DFT results

Crystal & Space group & System & Theory & Result \\
\hline
orthorhombic Au9CuAg2 & Cmmm & - & HISS & calculated VBM–CBM gap 0.0 eV \\
hexagonal Mg4IrPtAl2 & P-6m2 & Pd_Pt, 1/4 substitution & DFT-HSE06 & substitution energy 0.9 eV \\
(10-10)-oriented rhombohedral Sc3ZnN surface & R-3c & 7.1-Å-thick slab & r2SCAN+D3(BJ) & E_vac − EF 3.1 eV \\
(11-20)-oriented rhombohedral niobium gallium carbide surface & R-3m & 9.4-Å-thick slab & DFT-HSE06 & calculated VBM–CBM gap 0.0 eV \\